{"formula": "zinc blende aluminum arsenide", "sg": "F4̄3m, #216", "case": "+4.5% shear strain between [110] and [001]", "experimental value": "unstrained AlAs (cubic, F-43m): band gap = 2.16 eV (indirect)", "xc": "RPBE", "computed bandgap [eV]": 1.39}